Computed values

formula & space group & method & computed bandgap energy [eV] \\
\hline
SnGe9Si2 & P3m1, trigonal & LDA & 0.00 \\